hybrid DFT (HSE06) predicts that a neutral Ta vacancy in a sheet of PtTa2Se6 (27-atom cell) (remark: doubtful) has a WF of 5.29 eV.
DFT-PBEsol gives the (10-10) surface plane of Zr$_{2}$Ga (P6$_{3}$/mmc) (thickness t = 4.2 Å) a WF of 3.78 eV.
SG4 gives the (11-20) surface plane of Ag$_{4}$Cu$_{3}$Al (R3m) (thickness t = 7.0 Å) a WF of 4.16 eV.
DFT (r2SCAN) predicts that the (101) surface plane of Ta$_{5}$Nb$_{4}$Ru (P4/mmm) (thickness t = 9.5 Å) has a WF of 3.52 eV.
MS-B86bl gives the (010) surface plane of Pd$_{2}$In (Pnma) (thickness t = 8.4 Å) a WF of 4.34 eV.
TASK predicts that the (11-20) surface plane of La$_{2}$PdCuGe$_{2}$ (P-6m2) (thickness t = 8.6 Å) has a WF of 3.41 eV.
DFT (r2SCAN) gives the (100) surface plane of BaGa$_{2}$Al$_{4}$ (Cmmm) (thickness t = 9.0 Å) a WF of 3.58 eV.
hybrid DFT (HSE06) predicts that a (100) film of CaMgGa2Al (about 11 Å thick, with In for the outermost Al) has a WF of 4.03 eV.
DFT (r2SCAN) gives the (10-11) surface plane of Co$_{2}$CuSn$_{4}$ (R-3m) (thickness t = 10.5 Å) a WF of 4.45 eV.
DFT-PBEsol predicts that the (101) surface plane of Au$_{2}$Sn (I4/mmm) (thickness t = 13.6 Å) has a WF of 4.38 eV.
DFT (r2SCAN) predicts that the (001) surface plane of Hf$_{2}$O (Pnnm) (thickness t = 7.9 Å) has a WF of 3.35 eV.
hybrid DFT (HSE06) gives the (010) surface of Rh2CuAl8 (C2/m) (20.4 Å film) a WF of 4.38 eV.
DFT-PBEsol gives the (11-20) surface plane of Ta$_{2}$BP (P6$_{3}$/mmc) (thickness t = 6.6 Å) a WF of 4.42 eV.
r²SCAN+SOC gives the (11-20) surface of Hf2ZnN (R-3m) (6.4 Å film) a WF of 3.31 eV.
HISS predicts that the (11-20) surface plane of Ru$_{4}$RhNi (P3m1) (thickness t = 6.7 Å) has a WF of 4.54 eV.
DFT (LDA) gives the (10-10) surface plane of PdSn (P6$_{3}$/mmc) (thickness t = 14.1 Å) a WF of 4.46 eV.